Computed values

Crystal, System, Functional, Length of the new Ge-Ge bond in the product [Å], Length of the new Si-Ge bond in the product [Å]
otherwise H-covered Ge(001)-2×1, "reaction GeH3SiH3(g) → GeH3* + SiH3* (dissociative adsorption) at the two atoms of one dimer (bare Ge and bare Ge), 2.56 nm² cell", r2SCAN+rVV10, 2.42, 2.37